First-principles data

NaCl-type LiH, -2% (001) biaxial strain by PBEsol -> calculated density 0.873 g cm⁻³, average nearest-neighbor distance 1.947 Å, minimum first-shell distance around Li 1.947 Å, maximum distance from Li to its first-shell neighbors 1.995 Å, ε⊥ (normal to the (001) plane) 0.439 %; vs measured: unstrained LiH (NaCl type, Fm-3m): density 0.778 g/cm³
rhombohedral BaHgO2 (R-3m) by PBE -> heat of formation -1.62 eV per atom